Computed values

[PBEsol+DMFT] MgCo intermetallic (space group No. 227), neutral vacancy on the Co sublattice (site 2 of 2), 24-atom cell: largest long-lived d-shell local moment in the paramagnetic state = 0.773 μ_B, largest equal-time local magnetic moment of any d shell = 1.544 μ_B
[PBEsol+DMFT] ZrWMo2S8 (zirconium tungsten molybdenum sulfide) (space group No. 187), Cr on the Mo site, 1 in 6: largest long-lived d-shell local moment in the paramagnetic state = 0.128 μ_B, largest equal-time local magnetic moment of any d shell = 1.951 μ_B
[PBEsol+DMFT] MnI2O6 (space group No. 4), N on the O site (site 6 of 6), 4.17% N (remark: not the ground state): largest long-lived d-shell local moment in the paramagnetic state = 4.815 μ_B, largest equal-time local magnetic moment of any d shell = 4.834 μ_B
[PBEsol+DMFT] CuMnZrS4 (copper manganese zirconium sulfide) (space group No. 74), N on the S site (next to 1 Cu, 1 Mn and 2 Zr), 1 in 16: largest long-lived d-shell local moment in the paramagnetic state = 3.971 μ_B, largest equal-time local magnetic moment of any d shell = 4.088 μ_B
[PBEsol+DMFT] TiS3 (space group Cmcm), sheet, 1 layer: largest long-lived d-shell local moment in the paramagnetic state = 0.000 μ_B, largest equal-time local magnetic moment of any d shell = 1.485 μ_B
[PBEsol+DMFT] FePt2Ni intermetallic (space group No. 119), (100)-oriented surface, 3.7 Å film: largest long-lived d-shell local moment in the paramagnetic state = 2.940 μ_B, largest equal-time local magnetic moment of any d shell = 3.047 μ_B
[PBEsol+DMFT] Ba2ScRuO6 (space group Fm-3m), neutral Sc interstitial, 30-atom cell (remark: not the ground state): largest long-lived d-shell local moment in the paramagnetic state = 2.353 μ_B, largest equal-time local magnetic moment of any d shell = 2.665 μ_B
[PBEsol+DMFT] Mg2NiBr6 (magnesium nickel bromide) (space group No. 12), S on the Br site (next to 2 Mg and 1 Ni), 1 in 18: largest long-lived d-shell local moment in the paramagnetic state = 1.874 μ_B, largest equal-time local magnetic moment of any d shell = 1.909 μ_B
[PBEsol+DMFT] CoNi3Cu2 intermetallic, (0001) thin film, about 12 Å thick: largest long-lived d-shell local moment in the paramagnetic state = 1.664 μ_B, largest equal-time local magnetic moment of any d shell = 1.859 μ_B
[PBEsol+DMFT] Rb2FeSe2O6 (space group No. 166), In on the Fe site, 1 in 4: largest long-lived d-shell local moment in the paramagnetic state = 3.901 μ_B, largest equal-time local magnetic moment of any d shell = 3.917 μ_B
[PBEsol+DMFT] V4GaGe (vanadium gallium germanide) (space group No. 123), (110)-oriented surface, 8.9 Å film: largest long-lived d-shell local moment in the paramagnetic state = 1.091 μ_B, largest equal-time local magnetic moment of any d shell = 2.198 μ_B, quasiparticle mass enhancement 1/Z = 1.881
[PBEsol+DMFT] TiNb4TaC6 (titanium niobium tantalum carbide) (space group No. 1), P on the C site (next to 3 Nb, 1 Ta and 2 Ti), 1 in 18: largest long-lived d-shell local moment in the paramagnetic state = 0.084 μ_B, largest equal-time local magnetic moment of any d shell = 1.667 μ_B
[PBEsol+DMFT] Zr2Fe3Si (space group P63/mmc): largest long-lived d-shell local moment in the paramagnetic state = 1.057 μ_B, largest equal-time local magnetic moment of any d shell = 2.028 μ_B, quasiparticle mass enhancement 1/Z = 2.534
[PBEsol+DMFT] PtN2 (platinum nitride) (space group No. 205), vanadium on the Pt site, 1 in 8: largest long-lived d-shell local moment in the paramagnetic state = 1.877 μ_B, largest equal-time local magnetic moment of any d shell = 2.288 μ_B
[PBEsol+DMFT] Fe6SiGe2 (space group No. 189): largest long-lived d-shell local moment in the paramagnetic state = 1.696 μ_B, largest equal-time local magnetic moment of any d shell = 2.241 μ_B, quasiparticle mass enhancement 1/Z = 3.492
[PBEsol+DMFT] Y6MnSn2 intermetallic (space group No. 189), (10-10)-oriented surface, 14.0 Å film: largest long-lived d-shell local moment in the paramagnetic state = 2.408 μ_B, largest equal-time local magnetic moment of any d shell = 3.049 μ_B, quasiparticle mass enhancement 1/Z = 1.861
[PBEsol+DMFT] Bi2O2Te (space group I4/mmm), Ru substituting for Bi, 1 in 10: largest long-lived d-shell local moment in the paramagnetic state = 1.011 μ_B, largest equal-time local magnetic moment of any d shell = 1.714 μ_B
[PBEsol+DMFT] Ni2GeS4 (space group No. 227): largest long-lived d-shell local moment in the paramagnetic state = 0.545 μ_B, largest equal-time local magnetic moment of any d shell = 1.174 μ_B, quasiparticle mass enhancement 1/Z = 2.001
[PBEsol+DMFT] Fe2Ir intermetallic (space group No. 63) (remark: not the ground state): largest long-lived d-shell local moment in the paramagnetic state = 0.628 μ_B, largest equal-time local magnetic moment of any d shell = 1.972 μ_B, quasiparticle mass enhancement 1/Z = 1.656
[PBEsol+DMFT] wolframite-type MgWO4 (space group No. 13), Co on the Mg site, 1 in 8: largest long-lived d-shell local moment in the paramagnetic state = 2.850 μ_B, largest equal-time local magnetic moment of any d shell = 2.881 μ_B
[PBEsol+DMFT] LaMn6Sn4Ge2 (lanthanum manganese tin germanide) (space group No. 191): largest long-lived d-shell local moment in the paramagnetic state = 2.314 μ_B, largest equal-time local magnetic moment of any d shell = 2.863 μ_B
[PBEsol+DMFT] Ga2Te5 (gallium telluride) (space group No. 87), Cr on the Te site (4-fold site), 1 in 20: largest long-lived d-shell local moment in the paramagnetic state = 4.294 μ_B, largest equal-time local magnetic moment of any d shell = 4.368 μ_B
[PBEsol+DMFT] Co2Pt2Cu intermetallic (space group No. 44): largest long-lived d-shell local moment in the paramagnetic state = 1.267 μ_B, largest equal-time local magnetic moment of any d shell = 1.768 μ_B, quasiparticle mass enhancement 1/Z = 2.796
[PBEsol+DMFT] V2AlN (vanadium aluminum nitride) (space group No. 166), (11-20)-oriented surface, 5.7 Å film: largest long-lived d-shell local moment in the paramagnetic state = 0.543 μ_B, largest equal-time local magnetic moment of any d shell = 1.935 μ_B, quasiparticle mass enhancement 1/Z = 1.445
[PBEsol+DMFT] CaTiGe2O7 (space group No. 5), F on the O site (site 2 of 4), 1 in 21: largest long-lived d-shell local moment in the paramagnetic state = 0.974 μ_B, largest equal-time local magnetic moment of any d shell = 1.397 μ_B
[PBEsol+DMFT] La2YNi2B2N3 (space group No. 139): largest long-lived d-shell local moment in the paramagnetic state = 0.018 μ_B, largest equal-time local magnetic moment of any d shell = 0.768 μ_B
[PBEsol+DMFT] Pt5Ni2Si (platinum nickel silicide) (space group No. 55): largest long-lived d-shell local moment in the paramagnetic state = 0.408 μ_B, largest equal-time local magnetic moment of any d shell = 1.052 μ_B
[PBEsol+DMFT] WRhPt14 intermetallic (space group No. 123), neutral W on the Pt site (site 2 of 5), 32-atom cell: largest long-lived d-shell local moment in the paramagnetic state = 0.275 μ_B, largest equal-time local magnetic moment of any d shell = 1.296 μ_B
[PBEsol+DMFT] D022 VAl3 (space group No. 139), Mn on the Al site (site 1 of 2), 16.7% Mn: largest long-lived d-shell local moment in the paramagnetic state = 3.081 μ_B, largest equal-time local magnetic moment of any d shell = 3.329 μ_B
[PBEsol+DMFT] Rh3Ga intermetallic (space group No. 221): largest long-lived d-shell local moment in the paramagnetic state = 0.121 μ_B, largest equal-time local magnetic moment of any d shell = 1.257 μ_B, quasiparticle mass enhancement 1/Z = 1.200
[PBEsol+DMFT] V2CoRu (space group P4/mmm): largest long-lived d-shell local moment in the paramagnetic state = 0.996 μ_B, largest equal-time local magnetic moment of any d shell = 1.919 μ_B
[PBEsol+DMFT] CoIn intermetallic (space group No. 191), (10-11)-oriented surface, 10.4 Å film: largest long-lived d-shell local moment in the paramagnetic state = 1.230 μ_B, largest equal-time local magnetic moment of any d shell = 1.681 μ_B, quasiparticle mass enhancement 1/Z = 2.877